SbSc$_{2}$Te [P4/mmm, #123], P dopant on a Te site (P$_{Te}$), 1 in 8 / DFT-r2SCAN / a 4.140 Å / c 5.851 Å / average distance from the impurity site to the 6 nearest atoms 2.631 Å / relative change in volume per atom -1.322 %
GeOSe$_{2}$Sr(100) slab [P2$_{1}$2$_{1}$2$_{1}$, #19], 7.0 Å film / BEEF-vdW / CBM depth below vacuum 3.53 eV
tin, (110) surface slab, about 8 Å thick / DFT-r2SCAN / density of states within about 0.2 eV of the Fermi energy 0.488 states/eV per atom
K$_{4}$P$_{2}$PdS$_{8}$ [P$\bar{1}$, #2] / vdW-DF3-opt2 / theoretical width of the largest electronic gap close to E$_{F}$ 1.670 eV / theoretical E$_{gap}$ (HOMO-LUMO) 1.670 eV